We ran PBEsol on HSE06 geometries on Ca incorporated on the In sublattice (CaIn) in bixbyite diindium trioxide (space group Ia-3) (charge +1, spin 1, on the In site with 6 O at a mean 2.18 Å, about Ci symmetry, nucleus: In with 6 O at 2.12 to 2.32 Å, 4.81 Å from the atom with the most spin, mean of 2 alike) (remark: a lower, rearranged state exists; the isotropic part lacks core polarization) and found that its isotropic hyperfine coupling constant a_iso for ¹¹⁵In is -35.6 MHz and its ¹¹⁵In dipolar hyperfine coupling T (A∥ = A_iso + 2T) is 1.26 MHz. We ran r2SCAN on HSE06 geometries on the H-vacancy pair (H_i–V_Zn) in InGaZnO4 (indium gallium zinc oxide) (space group P2/m) (Ga and Zn ordered in rows, charge 0, spin 1/2, about C1 symmetry, nucleus: In with 6 O at 2.14 to 2.24 Å, 3.08 Å from the atom with the most spin) (remark: this charge is never the stable one; the isotropic part lacks core polarization) and found that its isotropic hyperfine coupling constant a_iso for ¹¹⁵In is -17.9 MHz and its ¹¹⁵In dipolar hyperfine coupling T (A∥ = A_iso + 2T) is -0.69 MHz.